Calculated properties

HSE06 run on Mg4As2O (space group #139) (remark: without LO-TO splitting) finished: highest Γ-point phonon frequency = 510 cm^-1
HSE06 run on intermetallic Nb2Mo3 (space group #166), at 4 GPa (remark: without LO-TO splitting) finished: highest Γ-point phonon frequency = 262 cm^-1